Calculated properties

formula	symmetry	case	method	result
Au2AsPO8	C2, #5	-	SevenNet-l3i5 (machine-learned potential)	arithmetic mean of the Voigt and Reuss shear moduli 13.66 GPa; Young's modulus (Voigt–Reuss–Hill average) 34.84 GPa; isotropic Poisson ratio (VRH) 0.276; isotropic aggregate VP 2.840 km s⁻¹; transverse wave speed cT in a polycrystalline solid 1.580 km s⁻¹; ΘD (elastic) 208.4 K
Gd2SiMoO8	I-4, #82	(001) plane strained biaxially by -0.75%	CHGNet 0.3.0 (machine-learned potential)	average volume per atom 12 Å3/atom